First-principles data

- Rb2PdF5 [P4/mmm], neutral F vacancy (6-fold site), 32-atom cell, from the pure elements: PET-MAD-S 1.6 (machine-learned potential) energy of formation 2.90 eV
- Ta2NbVO10 [Amm2], neutral O vacancy defect (Va_{O}) (site 1 of 6), 28-atom supercell, referenced to the pure elements: OFR2 (remark: doubtful: it includes the strain energy of another functional's geometry) energy of formation 4.19 eV
- PdNiIn2 [Fm-3m], neutral Ni-on-Pd antisite defect (NiPd), 32-atom supercell, referenced to the pure elements: N12 (remark: doubtful: it includes the strain energy of another functional's geometry) energy of formation 0.64 eV
- Sn2HfF8, neutral Sn vacancy defect (VSn) in a sheet, 33-atom supercell, referenced to the pure elements: vdW-DF-C09 (remark: doubtful: it includes the strain energy of another functional's geometry) energy of formation 3.53 eV
- BeO [P63/m], neutral Be self-interstitial (Be_{i}), 36-atom host supercell, Be-rich regime: MS2 (remark: doubtful: it includes the strain energy of another functional's geometry) energy of formation 2.39 eV
- Ta3Nb2Au [P4/mmm], neutral He interstitial (He_{i}), 24-atom supercell, referenced to the pure elements: r2SCAN energy of formation 3.17 eV
- Ti2PdN [P63/mmc], neutral Ti vacancy defect (VTi), 32-atom supercell, referenced to the pure elements: SevenNet-l3i5 (machine-learned potential) energy of formation 2.15 eV
- TaMoCuAl8 [Cm], neutral Mo-on-Al antisite defect (MoAl) (next to 7 Al, 3 Cu and 2 Mo), 33-atom supercell, referenced to the pure elements: optB88-vdW (remark: doubtful: it includes the strain energy of another functional's geometry) energy of formation 0.95 eV
- ordered Ga0.25Al0.75Sb [I-42m], neutral Al vacancy defect (VAl) (site 2 of 2), 32-atom supercell, referenced to the pure elements: LDA (remark: doubtful: it includes the strain energy of another functional's geometry) energy of formation 2.40 eV
- SrLa3Au4 [P4/mmm], neutral Sr-on-La antisite defect (SrLa) (site 3 of 3), 32-atom supercell, referenced to the pure elements: PET-OMat-S (machine-learned potential) energy of formation 0.11 eV
- ordered Ta0.25Nb0.75W0.75Mo0.25 [R3m], neutral Nb-on-W antisite defect (NbW) (next to 1 Mo, 4 Nb, 3 Ta and 6 W), 32-atom supercell, referenced to the pure elements: MACE-MPA-0 (machine-learned potential) energy of formation 0.21 eV
- Pb4S2SeTe [Pm], neutral Se vacancy, 32-atom cell, from the pure elements: HSE06 (remark: doubtful: it includes the strain energy of another functional's geometry) energy of formation 2.43 eV